hexagonal lanthanum sesquioxide, Cu substituting for La, charge -1, spin 1/2, about Cs symmetry, nucleus: La with 7 O at 2.36 to 2.82 Å, 4.03 Å from the atom with the most spin, mean of 2 alike / r2SCAN on HSE06 geometries (remark: hardly checked against measurements for such a metal; the isotropic part lacks core polarization) / isotropic part of the ¹³⁹La hyperfine tensor: 12.1 MHz / b(¹³⁹La) (A∥ = a_iso + 2b): 2.57 MHz